Computed values

LDA run on MgCr5S8 (I-4m2), neutral Cr vacancy (6-fold site), 28-atom cell finished: density of electronic states g(E) within roughly 0.4 eV on either side of the Fermi level = 0.326 states/eV per atom, spin polarisation in the vicinity of the Fermi level = 96.95 %, net spin magnetisation per cell = 26 μB, largest local magnetic moment (spin contribution) = 3.535 μB
r2SCAN+rVV10 run on InGaZnO4 (R3m, rhombohedral), gallium-site hydrogen (HGa), 1 in 4 finished: substitution energy E_sub = 6.27 eV